Relaxed structures from a DFT study of Si on Y's site next to interstitial O in Y2O3 (Ia-3)

They can include metastable forms, forms that only their symmetry keeps from distorting, and reference structures, such as a clean host or a free molecule. Many lattices were held, and may come from another functional. Learned potentials proposed many of the starting structures, and made any amorphous part.

A supercell with the defect (49 O, 1 Si and 31 Y atoms, charge -1), relaxed in r2SCAN:
81
Lattice="0 10.6089 0 0 0 -10.6089 -10.6089 0 0" pbc="T T T"
Y -8.009 3.021 -10.587
Y -0.016 5.333 -10.608
O -3.838 3.914 -9.567
O -6.804 1.422 -9.547
O -9.108 6.692 -9.529
O -1.567 9.24 -9.522
O -4.251 6.776 -9.254
O -6.34 9.116 -9.346
O -1.109 1.521 -9.185
O -9.595 3.868 -9.193
O -3.977 1.016 -9.135
O -6.677 4.295 -9.07
O -1.383 6.372 -9.109
O -9.245 9.583 -9.077
Y -5.318 2.637 -8.278
Y -10.602 7.991 -8.281
Y -7.63 0.015 -7.992
Y -2.969 5.279 -7.969
Y -2.32 0.011 -7.941
Y -8.308 5.342 -7.93
Y -5.298 7.938 -7.684
Y -0.01 2.668 -7.602
O -9.236 1.046 -6.817
O -1.356 4.279 -6.756
O -6.652 6.348 -6.761
O -3.941 9.515 -6.807
O -4.2 3.746 -6.691
O -0.993 9.174 -6.666
O -6.334 1.441 -6.614
O -9.533 6.861 -6.626
O -6.836 9.181 -6.557
O -3.784 6.641 -6.379
O -1.507 1.379 -6.308
O -9.096 3.96 -6.349
Y -8.029 2.313 -5.3
Y -2.634 2.976 -5.257
Y -5.272 5.21 -5.339
Y -10.572 5.325 -5.252
Y -2.554 8.253 -5.336
Y -5.323 10.434 -5.306
Y -10.596 0.11 -5.217
Y -7.77 7.624 -5.242
O -3.92 1.319 -4.256
O -6.799 3.833 -4.262
O -1.44 6.691 -4.238
O -9.785 1.808 -4.122
O -1.093 3.879 -3.892
O -6.233 6.543 -3.925
O -4.004 9.022 -3.933
O -6.559 9.094 -3.949
O -3.95 4.194 -3.784
O -9.153 6.48 -3.786
O -8.971 9.621 -3.796
O -1.292 9.584 -3.799
O -6.954 0.969 -3.642
Si -7.533 10.115 -3.14
Y -5.344 2.629 -2.984
Y -10.587 8.011 -2.899
Y -7.596 5.279 -2.653
Y -2.99 10.584 -2.667
Y -2.317 5.302 -2.642
Y -5.305 7.927 -2.436
Y -10.585 2.626 -2.272
O -7.041 9.812 -1.591
O -1.429 1.035 -1.494
O -9.241 4.328 -1.491
O -3.957 6.341 -1.507
O -4.289 1.488 -1.396
O -6.354 3.818 -1.368
O -1.114 6.778 -1.387
O -6.809 6.749 -1.092
O -9.826 8.877 -1.104
O -3.94 9.234 -1.076
O -1.51 3.932 -1.011
O -9.299 1.537 -0.819
Y -10.605 0.012 -0.02
Y -5.367 0.055 -0.024
Y -2.665 2.301 -0.003
Y -5.319 5.317 -0.008
Y -2.678 7.639 -0.012
Y -8.048 8.31 -0.016

A supercell with the defect (49 O, 1 Si and 31 Y atoms, charge -1), relaxed in HSE06:
81
Lattice="0 10.6089 0 0 0 -10.6089 -10.6089 0 0" pbc="T T T"
Y -8.009 3.025 -10.584
Y -0.015 5.332 -10.605
O -3.84 3.916 -9.565
O -6.8 1.42 -9.547
O -9.112 6.693 -9.529
O -1.569 9.24 -9.521
O -4.251 6.774 -9.253
O -6.342 9.122 -9.343
O -1.111 1.521 -9.182
O -9.589 3.874 -9.188
O -3.973 1.022 -9.138
O -6.677 4.293 -9.071
O -1.385 6.371 -9.11
O -9.245 9.58 -9.077
Y -5.319 2.638 -8.281
Y -10.604 7.993 -8.283
Y -7.629 0.013 -7.99
Y -2.974 5.28 -7.967
Y -2.316 0.011 -7.942
Y -8.311 5.343 -7.93
Y -5.297 7.938 -7.681
Y -0.009 2.669 -7.6
O -9.237 1.047 -6.812
O -1.359 4.273 -6.756
O -6.651 6.348 -6.756
O -3.942 9.515 -6.806
O -4.204 3.749 -6.689
O -0.998 9.177 -6.666
O -6.341 1.436 -6.62
O -9.535 6.857 -6.633
O -6.834 9.177 -6.562
O -9.097 3.96 -6.35
O -3.785 6.642 -6.377
O -1.507 1.381 -6.308
Y -8.034 2.312 -5.298
Y -2.633 2.982 -5.259
Y -5.271 5.209 -5.336
Y -10.574 5.329 -5.255
Y -2.553 8.258 -5.332
Y -5.324 10.43 -5.309
Y -10.602 0.12 -5.213
Y -7.764 7.616 -5.245
O -3.925 1.32 -4.252
O -6.794 3.824 -4.257
O -1.436 6.694 -4.239
O -9.79 1.814 -4.122
O -6.558 9.085 -3.957
O -1.094 3.89 -3.895
O -6.237 6.538 -3.926
O -4.002 9.025 -3.933
O -3.946 4.194 -3.786
O -9.151 6.479 -3.79
O -8.968 9.618 -3.793
O -1.291 9.58 -3.798
O -6.949 0.959 -3.652
Si -7.528 10.107 -3.147
Y -5.338 2.631 -2.984
Y -10.584 8.011 -2.895
Y -7.592 5.278 -2.65
Y -2.994 10.583 -2.665
Y -2.309 5.304 -2.642
Y -5.303 7.924 -2.44
Y -10.585 2.629 -2.268
O -7.039 9.806 -1.599
O -1.43 1.036 -1.493
O -9.237 4.327 -1.487
O -3.953 6.343 -1.505
O -4.284 1.486 -1.393
O -6.353 3.822 -1.367
O -1.112 6.775 -1.385
O -6.805 6.75 -1.093
O -9.825 8.879 -1.101
O -3.944 9.233 -1.078
O -1.507 3.932 -1.015
O -9.319 1.557 -0.798
Y -10.605 0.013 -0.02
Y -5.36 0.056 -0.017
Y -2.662 2.301 -0.002
Y -5.317 5.317 -0.008
Y -2.678 7.634 -0.011
Y -8.052 8.312 -0.015

A supercell with the defect (49 O, 1 Si and 31 Y atoms, charge -1), relaxed in PBEsol:
81
Lattice="0 10.6089 0 0 0 -10.6089 -10.6089 0 0" pbc="T T T"
Y -8.009 3.03 -10.582
Y -0.017 5.332 -10.605
O -3.843 3.914 -9.566
O -6.796 1.423 -9.546
O -9.12 6.694 -9.526
O -1.565 9.237 -9.515
O -4.25 6.772 -9.254
O -6.342 9.123 -9.343
O -1.115 1.514 -9.181
O -9.591 3.874 -9.189
O -3.974 1.021 -9.139
O -6.68 4.295 -9.075
O -1.389 6.373 -9.116
O -9.243 9.578 -9.079
Y -5.319 2.64 -8.284
Y -10.606 7.991 -8.284
Y -7.623 0.015 -7.991
Y -2.978 5.281 -7.969
Y -2.314 0.008 -7.939
Y -8.317 5.342 -7.929
Y -5.295 7.938 -7.677
Y -0.011 2.668 -7.598
O -9.235 1.048 -6.811
O -1.36 4.275 -6.755
O -6.654 6.35 -6.755
O -3.939 9.511 -6.799
O -4.199 3.754 -6.693
O -0.999 9.178 -6.667
O -6.339 1.439 -6.619
O -9.535 6.85 -6.633
O -6.825 9.179 -6.562
O -9.106 3.958 -6.351
O -3.792 6.643 -6.381
O -1.499 1.383 -6.309
Y -8.032 2.314 -5.301
Y -2.633 2.984 -5.261
Y -5.272 5.212 -5.337
Y -10.576 5.328 -5.254
Y -2.555 8.26 -5.33
Y -5.323 10.432 -5.307
Y -10.6 0.118 -5.216
Y -7.764 7.614 -5.245
O -3.92 1.321 -4.253
O -6.79 3.832 -4.26
O -1.44 6.691 -4.233
O -9.781 1.808 -4.117
O -6.552 9.083 -3.964
O -1.096 3.883 -3.896
O -6.24 6.541 -3.923
O -4.004 9.031 -3.931
O -3.946 4.193 -3.791
O -9.155 6.478 -3.794
O -8.979 9.611 -3.803
O -1.292 9.578 -3.803
O -6.944 0.973 -3.652
Si -7.531 10.11 -3.145
Y -5.336 2.632 -2.989
Y -10.586 8.009 -2.902
Y -7.591 5.278 -2.651
Y -2.994 10.585 -2.665
Y -2.31 5.302 -2.641
Y -5.307 7.929 -2.432
Y -10.585 2.627 -2.262
O -7.026 9.796 -1.588
O -1.427 1.036 -1.487
O -9.237 4.325 -1.482
O -3.954 6.343 -1.503
O -4.281 1.484 -1.395
O -6.354 3.824 -1.371
O -1.114 6.776 -1.386
O -6.803 6.747 -1.094
O -9.819 8.883 -1.107
O -3.939 9.233 -1.079
O -1.503 3.93 -1.015
O -9.318 1.553 -0.796
Y -10.607 0.01 -0.016
Y -5.358 0.056 -0.017
Y -2.663 2.296 -0.001
Y -5.318 5.317 -0.01
Y -2.679 7.632 -0.011
Y -8.051 8.31 -0.012

A supercell with the defect (49 O, 1 Si and 31 Y atoms, charge -1), relaxed in RPBE:
81
Lattice="0 10.6089 0 0 0 -10.6089 -10.6089 0 0" pbc="T T T"
Y -8.01 3.015 -10.594
O -6.809 1.422 -9.55
O -3.833 3.916 -9.574
O -9.105 6.686 -9.531
O -1.577 9.244 -9.527
O -4.255 6.781 -9.256
O -6.331 9.108 -9.348
O -1.103 1.526 -9.19
O -9.597 3.854 -9.2
O -3.979 1.013 -9.127
O -6.675 4.3 -9.062
O -1.381 6.367 -9.103
O -9.247 9.588 -9.072
Y -5.319 2.639 -8.277
Y -10.604 7.991 -8.281
Y -7.631 0.018 -7.994
Y -2.969 5.277 -7.97
Y -2.32 0.01 -7.944
Y -8.309 5.341 -7.931
Y -5.301 7.938 -7.684
Y -0.011 2.667 -7.604
O -9.238 1.041 -6.826
O -1.353 4.282 -6.764
O -6.655 6.347 -6.765
O -3.946 9.519 -6.813
O -4.201 3.737 -6.689
O -0.988 9.168 -6.666
O -6.328 1.45 -6.609
O -9.541 6.872 -6.62
O -6.85 9.183 -6.559
O -3.781 6.637 -6.377
O -1.514 1.374 -6.305
O -9.09 3.965 -6.348
Y -8.03 2.317 -5.302
Y -2.633 2.973 -5.257
Y -5.273 5.21 -5.341
Y -10.573 5.324 -5.251
Y -2.553 8.247 -5.339
Y -5.319 10.438 -5.311
Y -10.597 0.109 -5.219
Y -7.776 7.626 -5.243
O -3.914 1.314 -4.262
O -6.805 3.841 -4.269
O -1.451 6.683 -4.242
O -9.791 1.814 -4.13
O -1.092 3.873 -3.894
O -6.23 6.55 -3.927
O -4 9.006 -3.932
O -6.556 9.105 -3.947
O -3.952 4.196 -3.779
O -9.159 6.477 -3.781
O -8.983 9.625 -3.796
O -1.29 9.585 -3.795
O -6.963 0.999 -3.622
Si -7.541 10.13 -3.128
Y -5.343 2.632 -2.984
Y -10.59 8.009 -2.899
Y -7.596 5.279 -2.654
Y -2.989 10.58 -2.669
Y -2.318 5.299 -2.641
Y -5.302 7.926 -2.43
Y -10.58 2.62 -2.276
O -7.046 9.825 -1.568
O -1.421 1.029 -1.503
O -9.244 4.328 -1.5
O -3.961 6.334 -1.512
O -4.288 1.494 -1.394
O -6.35 3.811 -1.366
O -1.116 6.781 -1.386
O -6.815 6.746 -1.087
O -9.829 8.869 -1.101
O -3.932 9.236 -1.071
O -1.513 3.931 -1.007
O -9.276 1.519 -0.843
Y -10.598 0.012 -0.027
Y -5.364 0.056 -0.02
Y -2.663 2.3 -0.005
Y -5.321 5.316 -0.007
Y -0.017 5.33 0
Y -2.679 7.64 -0.011
Y -8.048 8.306 -0.013
